{"compound": "CsBeBr3", "space_group": "Cmc21", "method": "PBEsol+D3(BJ)", "conduction-band effective mass [m0]": 0.34}